Simulation summary

Within r2SCAN+rVV10, the band of the O-H stretch of hydrogen-bonded OH bonded to Si (the higher in wavenumber of 2 such; one mode per cell) at the reacting site after the step O-H* + SiMe2(NMe2)2 → O-SiMe(NMe2)2* + CH4 on hydroxylated (101) face of α-cristobalite SiO₂ with 4.9 OH nm⁻² present as single silanols (1.6 nm² cell) (remark: such values missed their lab check in r2SCAN+rVV10; the product may have lower forms; rough for a hydrogen-bonded group) is found to have a fundamental frequency in the Morse oscillator model of 3377 1/cm.
the reaction Ir(MeCp)* → Ir* + (MeCp)* on Ir(111) was studied in r2SCAN+rVV10//rev-vdW-DF2 (remark: this method puts whole depositions too far uphill), where its Δ_rE for separately adsorbed species equals 0.68 eV.